First-principles data

Task: estimate the linear response in LDA result for BaCa2 (Fd-3m).
Answer: max. Stoner factor 0.56

Task: estimate the linear response in LDA result for Sc2Zr3Te6 (P-31m).
Answer: max. Stoner factor 0.54

Q: What does linear response in LDA give for ScBeSi (P-6m2)?
A: The max. Stoner factor is 0.31.